When an atomic H overlayer on the Si-terminated (110) facet of Mo3Si (10.3 H atoms/nm²) is calculated with rev-vdW-DF2 (remark: this method missed its lab check on pure metals), the average H binding energy per atom relative to gas-phase ½ H2, negative when exothermic is -0.15 eV.